| Formula | Space group | Case | Theory | Remark | Result |
|---|---|---|---|---|---|
| alpha-Al2O3 | R-3c | interstitial Co, charge 0, spin 1/2, about C1 symmetry, nucleus: Al with 6 O at 1.89 to 1.95 Å, 2.31 Å from the atom with the most spin | DD-PBE0 on HSE06 geometries | this charge is never the stable one | quadrupole coupling eQVzz/h of ²⁷Al -3.70 MHz; net spin on the atom (in its Voronoi cell) -0.005 electrons |
| amorphous HfO2 film on amorphous InGa3Zn2O8 | - | Ga atom (bonded to 4 O at 1.84 to 1.90 Å; 2.0 Å from the defect's centre; 1.8 Å into the amorphous InGa3Zn2O8 from the interface) at C on O's site with added H (charge +7; 2.9 Å into the amorphous InGa3Zn2O8 from the interface) in a stack | HSE06 ΔSCF | atoms' shifts narrowly missed their lab check; one small model of the interface; includes a wider rearrangement of the stack; an unsure alignment; atoms move off their sites | core-level Ga 2p binding-energy shift (relative to the same atom without the defect) 1.64 eV |
| the reaction Mo(CO)6* → Mo(CO)5* + CO* on Si-terminated tetragonal MoSi2(112) precovered with 3.6 N(CH3)2 per nm² | - | 1.65 nm² cell | rev-vdW-DF2 | this method missed its lab check on clean surfaces' barriers; it binds differently on the clean surface | energy of the transition state less that on the clean surface, both relative to the gas 1.05 eV |
| rhombohedral Bi2Se3 | R-3m, No. 166 | Co-on-Bi substitution | HSE06 | a further charge may be stable; this method missed its lab check | highest stable charge 0.00 e; lowest stable charge -1 e |
| amorphous 3:1:1 indium-gallium-zinc oxide | - | O atom (bonded to 4 Zn; 3.21 Å from the defect) at an O vacancy with one H 2.1 Å away (charge -1; as H on metal; the missing O was bonded to 1 In and 3 Zn; the metals nearest to the vacant site are Zn at 1.6 Å, Zn at 1.9 Å, In at 2.0 Å, Zn at 2.7 Å and Zn at 3.3 Å) | LAK on r2SCAN geometries | such values missed their lab check; a learned potential made the glass; it may ionize in a larger cell; metals trap two of the electrons, and in HSE06 such forms are almost never as stable as charge +1 | quadrupole coupling C_Q of ¹⁷O 1.84 MHz |
| GaInZnO4 | R3m, No. 160 | Co-on-In substitution, ordered model, q = +1, 1 unpaired electron(s), no phonon–free-carrier scattering, 1×10²⁰ cm⁻³ defects, direction-averaged | HSE06 (partly with r2SCAN force constants) + T-matrix and Boltzmann transport | the same calculation in r2SCAN missed its lab check on dopants that give free carriers; the defect's scattering is probably a little low; leaves out scattering by the defect's spin or reorientation; the change in the bonds probably reaches beyond the atoms calculated; the real, disordered material conducts heat much less well; probably a little high, from the phonon mesh | reduction of the lattice thermal conductivity at 300 K 11 %; added thermal resistivity at 300 K 5.2 m K/kW |
| substitutionally Ce-doped MgZnO2 (Pmc21, 6.25% of Mg sites, 1.3×10²¹ cm⁻³) | - | periodically doped ordered alloy, neutral impurities, r2SCAN cell parameters from before doping, excluding SOC | HSE06 on r2SCAN geometries | not checked against measurements | band velocity relative to the undoped band's (corrected for the array's band folding, at the Fermi surface) 1.01; spectral weight kept by the unfolded band (at the Fermi surface) 94 %; share of the band on Ce (at the Fermi surface) 3.7 %; share of the band on the replaced atom before doping (at the Fermi surface) 0.6 % |
| amorphous 2:1:1 indium-gallium-zinc oxide | - | O atom (bonded to 2 In and 2 Zn; 2.89 Å from the defect) at an O vacancy holding one H (charge -1; as H on metal; the missing O was bonded to 2 In and 1 Ga; nearest metals In at 2.0 Å, In at 2.1 Å, Ga at 2.1 Å, Zn at 2.7 Å and Zn at 3.2 Å) | r²SCAN | such values missed their lab check; a learned potential made the glass; it may ionize in a larger cell; metals trap two of the electrons, and in HSE06 such forms are almost never as stable as charge +1 | quadrupole coupling C_Q of ¹⁷O 1.38 MHz; field-gradient asymmetry η 0.88 |
| amorphous 2:1:3 indium-gallium-zinc oxide | - | O atom (bonded to 2 In and 2 Zn; 3.18 Å from the defect) at an O vacancy holding one H (charge +1; as H on metal; the missing O was bonded to 3 In and 1 Zn; nearest metals In at 2.0 Å, In at 2.1 Å, Zn at 2.5 Å, In at 2.6 Å and Zn at 3.2 Å) | LAK on r2SCAN geometries | such values missed their lab check; a learned potential made the glass | quadrupole coupling C_Q of ¹⁷O -3.16 MHz |
| amorphous ternary oxide containing gallium and zinc in a mole ratio of 1 to 1 | - | Zn atom (bonded to 4 O; 3.58 Å from the defect) at an O vacancy holding two H (charge 0; as two H on metals; the missing O was bonded to 2 Ga and 1 Zn; nearest metals Ga at 1.7 Å, Ga at 2.9 Å, Ga at 3.1 Å, Zn at 3.6 Å and Ga at 3.7 Å) | HSE06 on r2SCAN geometries | such values missed their lab check; a learned potential made the glass; includes a lasting rearrangement of the glass | quadrupole coupling C_Q of ⁶⁷Zn 11.2 MHz |
| B- and P-doped silica glass with B:P:Si = 3:2:14 (simulated as Si28B6P4O75) | - | reaction B-O + H2S → B-SH + H-O of one molecule with one B-O bond, at a representative 1.38 Å B–O bond, attacked B coordinated by 3 O, leaving O by 1 B and 1 P, B–O–P angle 142° | PBE0-D3(BJ) on r2SCAN+rVV10 geometries | not checked against measurements; the glass is a bond-switching model | energy of the molecule beside the bond before it reacts (relative to the free gas and the empty glass) -0.14 eV |
| clean Ru(0001) surface | - | gain peak (mostly the antisymmetric deformation of CH3 bonded to C; the higher in wavenumber of 2 such) in the infrared difference spectrum (after less before, reacting groups only, field normal to the surface, 20 cm-1 line width) of the step Cu(acac)2 → Cu(acac)* + acac*, computational cell 1.0 nm² in area | r2SCAN+rVV10 | such values missed their lab check in r2SCAN+rVV10; the product may have lower forms | harmonic wavenumber 1484 cm-1 |
| amorphous 1:3:6 indium-gallium-zinc oxide | - | Zn atom (bonded to 4 O; 3.66 Å from the defect) at an O vacancy holding two H (charge 0; as two H on metals; the missing O was bonded to 2 Ga and 1 Zn; nearest metals Ga at 1.8 Å, Ga at 1.9 Å, Zn at 2.5 Å, Ga at 2.6 Å and Zn at 3.2 Å) | LAK on r2SCAN geometries | such values missed their lab check; a learned potential made the glass | quadrupole coupling C_Q of ⁶⁷Zn 13.0 MHz |
| isolated slab with 6 metal-atom layers built from bulk P42/nmc Hf0.5Zr0.5O2 in the (101) orientation | - | indexed on a 3.6 × 3.6 × 5.2 Å cell, Hf and Zr in alternate planes, with 2 H2O taken up on each face, doped with 2 La for Hf and 1 O vacancy per 45 Å² cell, dopants in the outermost cation layer at the face with the higher vacuum level before doping | r2SCAN+rVV10 | not checked against measurements; includes a lasting rearrangement of the host; sensitive to the arrangement of H; the k-mesh can miss a band edge | ionisation energy (face with the higher vacuum level before doping) 5.95 eV; ionisation energy (face with the lower vacuum level before doping) 6.57 eV; electron affinity (face with the higher vacuum level before doping) 1.45 eV; electron affinity (face with the lower vacuum level before doping) 2.07 eV; theoretical band gap (counting any surface states) 4.5 eV |
| 2H-AlN | - | H–Y defect pair (H_{i}–Y_{Al}), charge +1, Cs symmetry, local vibrational mode: the highest of 4, mainly a stretch of N-H | PBEsol at r2SCAN's lattice | - | harmonic wavenumber 3163 cm-1 |
| HfBr4(a) → HfBr3(a) + Br(a) on HfN(100)-Hf/N | - | - | optB88-vdW//rev-vdW-DF2 | the same calculation in rev-vdW-DF2 missed its lab check | activation barrier from the adsorbed reactant 0.94 eV; energy of the transition state relative to the gas-phase reactant -3.71 eV |
| clean Ir(111) surface | - | band of the twist of CH2 bonded to C and Ir (mixed with the bend of CH bonded to two C, Ir and Pt; one mode per cell) at the reacting site after the step Pt(MeCp)Me3 → C9H15Pt* + H* (Pt(MeCp)Me3 dissociates at a C-H bond of the ring's methyl), computational cell 1.0 nm² in area | rev-vdW-DF2 | not checked against measurements; the product may have lower forms | infrared intensity (per cell, field normal to the surface) 0.0 km/mol |
| amorphous In-Zn oxide (In:Zn = 1:5) | - | In atom (bonded to 5 O; to 6 O without the defect; 2.42 Å from the defect) at an O vacancy (charge +2; the missing O was bonded to 2 In and 2 Zn; nearest metals Zn at 2.3 Å, Zn at 2.4 Å, In at 2.4 Å, In at 2.7 Å and Zn at 2.9 Å) | HSE06 on r2SCAN geometries | such values missed their lab check, which had only other elements; a learned potential made the glass | quadrupole coupling C_Q of ¹¹⁵In 185 MHz |
| hydroxylated monoclinic HfO2(-111) surface (2.3 terminal OH/nm², 2.3 bridging OH/nm²) | - | Sn atom (in C4H12N2Sn; bonded to 2 N, and to 2 O of the surface) of the adsorbed product of the step O-H* + O-Sn(NMe2)3* → (O)2Sn(NMe2)2* + HNMe2 (earlier: Sn(NMe2)4 binds at O-H and loses NMe2 as HNMe2), surface coverage 0.76 nm⁻² | PBEsol ΔSCF on r2SCAN+rVV10 geometries | not checked against measurements; the product may have lower forms | core-level Sn 3d5/2 binding-energy shift (relative to Sn bonded to 4 N in gaseous Sn(NMe2)4) 0.28 eV |
| F/Ag(100) with 0.8 F atoms nm⁻² adsorbed on the originally clean surface | - | periodic surface cell, 1.33 nm² in area | r2SCAN+rVV10 | from a provisional projection | mean ICOHP of the intact back bonds to Ag before the modification (surface Ag bonded to 1 F of the added atoms) -0.65 eV; mean ICOHP of the intact back bonds to Ag after the modification (surface Ag bonded to 1 F of the added atoms) -0.61 eV |
| polar o-phase (Pca21) Hf0.5Zr0.5O2 (111) layer between two grounded Pt (111) contacts | - | 6 cation planes thick, ordered alloy, fcc Pt strained to fit the film, abrupt single-domain model, polarization counted from cubic fluorite, with Nb in place of all the outermost cations and 1/2 O added for each outermost cation at its top interface, polarized toward the top interface | TASK on r2SCAN+rVV10 geometries | not checked against measurements; an electrode reconstructed; rough, as the potential in the film isn't linear; the film became distorted at an interface | out-of-plane electric field in the film (negative if it opposes the polarization) -4.0 MV/cm |
| wurtzite GaN | - | Ir-on-Ga substitution, charge state 0, S = 1, approximately Cs symmetry | HSE06 | - | net spin on all the Ga atoms 0.12 electrons; net spin on all the Ir atoms 1.25 electrons; net spin on all the N atoms 0.63 electrons |
| cubic rocksalt (B1) AlN with gallium and gadolinium substituting 16.7% and 16.7% of the cations, respectively | - | σ = 0, single SQS configuration, Al32Ga8Gd8N48 | LDA | not checked against measurements | lattice constant a 4.247 Å |
| α-cristobalite SiO2(101) surface with 4.9 single silanol groups per nm² | - | band of the rock of CH2 bonded to C and Si (mixed with the rock of CH3 bonded to C; rock of CH2 bonded to two C; one mode per cell) at the reacting site after the step O-H* + Si(nPr)Cl3 → O-Si(nPr)Cl2* + HCl, computational cell 1.6 nm² in area | rev-vdW-DF2 | not checked against measurements; the product may have lower forms | infrared intensity (per cell, field normal to the surface) 1.2 km/mol |